DFT results

Compound & Space group & Theory & Curie–Weiss θ [K] \\
\hline
Sr$_2$FeHfO$_6$ & P4/mmm & r²SCAN & 564 \\